Simulation summary

r2SCAN+rVV10 gives NaCl-type RbI a shear modulus of 5.9 GPa, a Young's modulus of 15.4 GPa, a Poisson ratio of 0.30, a density of 3.62 g/cm³, a hydrostatic bulk modulus of 12.6 GPa and a universal anisotropy index of 4.5. Experimentally, it has a shear modulus of 5.03 GPa (NaCl structure, polycrystal, 298 K, Voigt-Reuss-Hill average of single-crystal constants, from single-crystal elastic constants), a Young's modulus of 13 GPa (polycrystal, 298 K), a Poisson's ratio of 0.304 (NaCl structure, polycrystal, 298 K, Voigt-Reuss-Hill average of single-crystal constants, from single-crystal elastic constants), a density of 3.577 g/cm³ (single crystal, 240 K) and a bulk modulus of 10.8 GPa (298 K, compressibility).

r2SCAN meta-GGA gives TiRu$_{3}$Ga$_{2}$ [P4/mmm] a shear modulus of 111 GPa, a Young's modulus of 286 GPa, a Poisson ratio of 0.29, a density of 9.85 g/cm³, a hydrostatic bulk modulus of 228 GPa and a universal anisotropy index of 0.02.

r2SCAN meta-GGA predicts that Sc6Ni16Ga7 [Fm-3m] has a shear modulus of 67.2 GPa, a Young's modulus of 175 GPa, a Poisson ratio of 0.30, a density of 7.22 g/cm³, a hydrostatic bulk modulus of 146 GPa and a universal anisotropy index of 0.00.

r2SCAN+rVV10 gives Ba4AsP [P4/mmm] a shear modulus of 11.8 GPa, a Young's modulus of 31.4 GPa, a Poisson ratio of 0.33, a density of 4.73 g/cm³, a hydrostatic bulk modulus of 30.5 GPa and a universal anisotropy index of 1.4.